Compound; Symmetry; Case; Method; Remark; Result
Ni_1 on Rh(100); -; -; r2SCAN+rVV10; -; "minimum adatom–Rh distance in the ground-state adsorption geometry 2.45 angstrom; adatom height at the lowest-energy site, relative to the outermost atom of the clean surface 1.56 angstrom; Bader charge in the most favourable adsorption site 0.23 e; magnitude of the Hirshfeld atomic spin population N↑ − N↓ of the adatom at the minimum-energy site 1.18 μ_B"
low quartz (SiO2); -; V_O–Al_Si complex, spin magnetic moments of 1 and 0 μB in charge states 0 and -1, respectively; hybrid DFT (HSE06); "one charge is never the lowest (negative U); such energies were too low in their lab check"; "E_em for electron capture at q = 0 (vertical, if radiative) 2.08 eV; vertical optical ionization energy, electron to the conduction band, initial charge state -1 5.98 eV; vertical optical emission energy, defect to valence band, charge -1 before capture 1.84 eV; vertical valence-band-to-defect transition energy, initial charge 0 5.74 eV"
wurtzite ZnO; P63mc; V_Zn–Ag_Zn complex, spin magnetic moments of 0 and 1 μB in charge states -1 and -2, respectively; DFT (r2SCAN); such energies were too low in their lab check; "E_em for electron capture at q = -1 (vertical, if radiative) 0.11 eV; vertical optical ionization energy, electron to the conduction band, initial charge state -2 0.91 eV; vertical optical emission energy, defect to valence band, charge -2 before capture 0.35 eV; vertical valence-band-to-defect transition energy, initial charge -1 1.15 eV"
bond scission SiH3Cl* → SiH3* + Cl* on Ru/Si-terminated CsCl-structure RuSi(110) bearing 6.2 coadsorbed CO per nm²; -; periodic surface cell of 0.97 square nanometres; rev-vdW-DF2; "this method missed its lab check on clean surfaces' barriers; the surface itself rearranges"; reverse activation barrier from the separately adsorbed products 0.75 eV
InGaZnO4; P2/m; interstitial F next to interstitial F, with its cations ordered, net spin 0 μB at charge 0 and 1 μB at charge -1, in a metastable form at charge 0; DFT (r2SCAN); "it has rearranged away from the named sites; one charge is never the lowest (negative U); one vibration describes it poorly; from an extrapolated curve; such values missed their lab check"; "Huang–Rhys factor in charge state 0, starting from the geometry of charge state -1 21; Huang–Rhys factor in charge state -1, starting from the geometry of charge state 0 100"
amorphous InGaO_x (In/Ga = 1/1); -; O atom (neighbours Ga at 1.93 Å (which has 6 O), In at 2.09 Å (5 O), In at 2.12 Å (6 O)), defect-free quenched configuration #5, spectral broadening 1 eV, measured ZnO peak used as the energy calibration standard; r2SCAN with half a core hole; "not checked against measurements; a learned potential made the glass"; "σ_peak (O K-edge absorption, 1st of 3 peaks) 0.82 Mb; peak absorption cross section at the oxygen K edge (2nd peak out of 3) 0.85 Mb; O K-edge NEXAFS cross section at the 3rd of 3 maxima 0.98 Mb"
vacancy-compensated Li-substituted B1-Zn0.67Mg0.33O (dopant cation fraction 8.33%, 4.17% of O sites empty); -; fully relaxed, single Zn28Mg16Li4O46 SQS; HSE06 on r2SCAN+rVV10 geometries; this method missed its lab check; calculated energy band gap (counting any defect levels) 2.69 eV
Si(100)-2×1 saturated with coadsorbed OH and H (one pair per dimer, all OH on one side of the row); -; "reaction O-H* + O-SiH(NMe2)2* → (O)2SiH(NMe2)* + HNMe2 (later ligand exchange; following O-H* + SiH(NMe2)3 → O-SiH(NMe2)2* + HNMe2; the grafted Si is bonded to one O of the surface), computational cell spanning 1.18 nm^2"; transition-state theory on r2SCAN+rVV10; "this method missed its lab check on barriers; may be largely strain"; "base-10 logarithm of the rate constant in s⁻¹ for crossing the activation barrier at 100 °C -0.2; base-10 logarithm of the rate constant in s⁻¹ for crossing the activation barrier at 200 °C 2.6; base-10 logarithm of the rate constant in s⁻¹ for crossing the activation barrier at 300 °C 4.5; base-10 logarithm of the rate constant in s⁻¹ for crossing the activation barrier at 400 °C 5.7"
H loss from cyclo[C(CH2CH2)CHCHCHCH]* to the surface, giving cyclo[C(CH2CH)CHCHCHCH]* + H*, on Ir(100); -; -; rev-vdW-DF2; this method missed its lab check; E_a from the adsorbed reactant 0.14 eV
Mg interstitial in a-Nb2O5; -; defect charge +2, ensemble average over cells; DFT (r2SCAN); a learned potential made the glass; "Q_Bader(Mg) at the initial minimum of the migration path 1.78 e; total spin magnetic moment at the initial NEB endpoint 0.0 μ_B; NN distance of Mg (initial state, IS, of the migration path) 2.05 angstrom; strain energy of the amorphous host at the initial state of the hop 1.38 eV"
shorted FeCAP made of (001)-oriented Pca21 Hf0.5Zr0.5O2 and (100)-oriented, oxygen-terminated RuO2 electrodes; -; 8 cation planes thick, ordered alloy, rutile RuO2 strained to fit the film, abrupt single-domain model, polarization counted from cubic fluorite, with 1/2 N added for each outermost cation at its top interface, polarized toward the top interface; LDA on r2SCAN+rVV10 geometries; "the same calculation in HSE06 missed its lab check; sensitive to spin"; "electron barrier height for polarization directed away from the interface 3.16 eV; E_C − E_F at the interface that the polarisation points towards 2.85 eV; hole SBH at the interface on the tail side of the polarization vector 0.89 eV; hole injection barrier at the electrode to which the polarization points 1.19 eV"
GaAlSb2; P-4m2; Ru on Al's site, an ordered alloy; r2SCAN+rVV10 with HSE06 band edges; "spin-orbit coupling matters here, and is left out; less sure for a partly filled d or f shell"; "(1+/0) CTL above the VBM 0.57 eV; (1+/0) CTL below the CBM 0.52 eV; (0/1−) CTL above the VBM 0.88 eV; (0/1−) CTL below the CBM 0.21 eV"